[ωB97M-V/SMD//B3LYP-D4] the first intermediate in the aqueous cleavage of the Si-Ge bond of SiH(GeH3)(OH)-GeH3 (a cluster model of SiGe) by OH⁻, 3 further explicit waters, etchant at 1 mol/L, associative path; at this point: adduct: Si-Ge Wiberg bond order (bond to the leaving group) = 0.69, intrinsic atomic orbital charge on the central Si = 1.01 e, intrinsic atomic orbital charge on the leaving Ge = -0.03 e
[ωB97M-V/SMD//B3LYP-D4] intermediate in the aqueous oxidation of the Si-Ge bond of SiHF2-GeH3 (a cluster model of SiGe) by H2O2, 3 further explicit waters, etchant at 1 mol/L, multistep oxidation; at this point: adduct: Si-Ge Wiberg bond order (bond to the leaving group) = 0.87, intrinsic atomic orbital charge on the central Si = 1.35 e, intrinsic atomic orbital charge on the leaving Ge = 0.12 e, Si-O Wiberg bond order (new bond) = 0.48
[ωB97M-V/SMD//B3LYP-D4] Si(OH)₃-GeH₃ (SiGe cluster model) + F⁻ at TS1 of aqueous Si-Ge bond cleavage, 3 further explicit waters, etchant at 1 mol/L, associative path; at this point: Si-F forms: Si-Ge Wiberg bond order (bond to the leaving group) = 0.85, intrinsic atomic orbital charge on the central Si = 1.58 e, intrinsic atomic orbital charge on the leaving Ge = 0.10 e, Si-F Wiberg bond order (forming bond) = 0.23
[ωB97M-V/SMD//B3LYP-D4] first transition state in the aqueous oxidation of the Si-Ge bond of Si(GeH3)2(OH)-GeH3 (a cluster model of SiGe) by peracetic acid, 3 further explicit waters, etchant at 1 mol/L, multistep oxidation; at this point: Si-O forms and 2 H transfers: Si-Ge Wiberg bond order (bond to the leaving group) = 0.91, intrinsic atomic orbital charge on the central Si = 0.73 e, intrinsic atomic orbital charge on the leaving Ge = 0.17 e, Si-O Wiberg bond order (forming bond) = 0.25